r2SCAN on HSE06 geometries run on beta-silicon nitride, vacancy-O pair (V(Si)–O(i)), charge +3, spin 1/2, about C1 symmetry, nucleus: N with 2 N at 1.35 to 1.36 Å and 1 O at 1.37 Å, part of the defect and with the most spin finished: ¹⁴N quadrupole coupling constant e²qQ/h = -5.97 MHz, net spin within the atom's Voronoi cell = 0.449 electrons